Calculated properties

Within G₀W₀@r²SCAN + r²SCAN relaxation energies, the point defect Re_{B} in Al7BN8 (space group Cm) (alloy with an ordered atomic arrangement) (remark: spin-orbit coupling matters here, and is left out; less sure for a partly filled d or f shell; the host's gap may be too narrow; not converged with the cell's size; not checked against measurements) is found to have a donor level (0/+1) above Ev of 3.27 eV and an acceptor level (-1/0) above Ev of 4.36 eV.
Within DD-r²SCAN, B on Ga's site next to Fe on Ga's site in wurtzite GaN (space group P63mc) (in its lowest form at each charge) (remark: not checked against measurements) is found to have an acceptor level (-1/0) above Ev of 2.96 eV, a pressure coefficient of the (0/-1) charge transition level with respect to the valence band edge of 12 meV/GPa and a pressure coefficient of the energy separation from the (0/-1) level up to the CBM of 26 meV/GPa.
Within HSE06 hybrid DFT, the point defect N_{i} in lead zirconium oxide (PbZrO3) (space group Pbam) (remark: a lower state may be missing; an unsure finite-size correction; the host's gap is unsure; this method missed its lab check) is found to have a transition level (+3/+5) above Ev of 0.58 eV and a transition level (+3/+5) below Ec of 3.34 eV.
Within HISS, the point defect Te_{O} in bixbyite In2O3 (net spin moment: 1 μB for charge +3, 0 μB for charge +2, metastable defect configuration for charge +3) (remark: it has rearranged away from the named sites; one charge is never the lowest (negative U); this method missed its lab check) is found to have a triple donor level (+2/+3) above Ev of 1.13 eV and a triple donor level (+2/+3) below Ec of 2.41 eV.
Within dielectric-dependent range-separated hybrid r²SCAN, a vacancy of Pt beside an adatom of H in free-standing monolayer 1T-PtSe2 (remark: an unsure charge correction; such values missed their lab check) is found to have a double acceptor level (-2/-1) above Ev of 2.66 eV, a double acceptor level (-2/-1) below Ec of -0.19 eV and a (-1/-2) charge transition level relative to the vacuum level of -3.78 eV.
Within HSE06 hybrid DFT, the O_{N}–Si_{B} center in zincblende BN (ground-state configuration in each charge state) (remark: the pair may not be bound; not checked against measurements) is found to have a transition level (0/+2) above Ev of 3.95 eV, a pressure coefficient of the (+2/0) charge transition level with respect to the valence band edge of 4 meV/GPa and a pressure coefficient of the energy separation from the (+2/0) level up to the CBM of -1 meV/GPa.
Within HSE06 hybrid DFT, the C_{Si}–C_{Si} center in β-Si3N4 (ground-state configuration in each charge state) (remark: the pair may not be bound; its two charges lie on unlike sites or axes; not checked against measurements) is found to have a transition level (-2/0) above Ev of 3.21 eV, a pressure coefficient of the (0/-2) charge transition level with respect to the valence band edge of 6 meV/GPa and a pressure coefficient of the energy separation from the (0/-2) level up to the CBM of 7 meV/GPa.
Within rev-vdW-DF2, Ta on Hf's site beside a vacancy of S in free-standing monolayer 1T-HfS2 (remark: depends on the cell's size; a carrier spreads over the cell; such values missed their lab check) is found to have an acceptor level (-1/0) above Ev of 1.35 eV, an acceptor level (-1/0) below Ec of -0.13 eV and a (0/-1) charge transition level relative to the vacuum level of -5.17 eV.
The Al_{Sc}–V_{O} center in cubic Sc2O3 (ground-state configuration in each charge state) was studied in DD-r²SCAN (remark: not checked against measurements), where its donor level (0/+1) above Ev equals 5.02 eV, its pressure coefficient of the (+1/0) charge transition level with respect to the valence band edge equals -3 meV/GPa and its pressure coefficient of the energy separation from the (+1/0) level up to the CBM equals 11 meV/GPa.
Within DD-r²SCAN, the Ti_{Hf}–V_{O} center in baddeleyite-type HfO2 (oxygen site having 3 hafnium neighbours, mean distance 2.08 Å, excess of spin-up over spin-down worth 2 μB at charge 0 and 1 μB at charge -1, charge -1 relaxed to a metastable form) is found to have an acceptor level (-1/0) above Ev of 5.02 eV and an acceptor level (-1/0) below Ec of 1.56 eV.
The N_{O}–Si_{Al} center in rhombohedral LaAlO3 (space group R-3c) (ground-state configuration in each charge state) was studied in HSE06 hybrid DFT (remark: not checked against measurements), where its donor level (0/+1) above Ev equals 1.71 eV.
Within G₀W₀@r²SCAN + r²SCAN relaxation energies, the point defect As_{i} in magnesium zinc selenide (MgZn7Se8) (space group F-43m) (alloy with an ordered atomic arrangement) (remark: a lower state may be missing; the guest may have taken a host atom's site; an unsure finite-size correction; the host's gap may be too narrow; not converged with the cell's size; not checked against measurements) is found to have a transition level (+1/+3) above Ev of 0.61 eV.